DFT results

formula	symmetry	functional	remark	result
Ta$_{7}$Pt$_{6}$	R-3m	PBEsol	without LO-TO splitting	maximum zone-center phonon frequency (no LO-TO splitting) 282 cm^-1
CH4N2S	Pmc21	rVV10	-	mean atomic volume 10.7 Å³/atom
C$_{5}$As$_{4}$	R3c	rev-vdW-DF2	-	mean atomic volume 20.6 Å³/atom
RbTl$_{2}$TaSe$_{4}$	I-42m	DD-r2SCANH	-	theoretical electronic band gap 3.20 eV